DFT results

Pd₂Pt₃In (space group Fddd)
functional: r2SCAN
remark: metallic, and in good metals electrons carry most of the heat
Pugh's ratio B/G: 3.44
longitudinal sound velocity: 4.25 km/s
transverse sound velocity: 1.94 km/s
average sound speed v_avg: 2.19 km/s
Debye temperature: 260 K
κ_min: 0.72 W/mK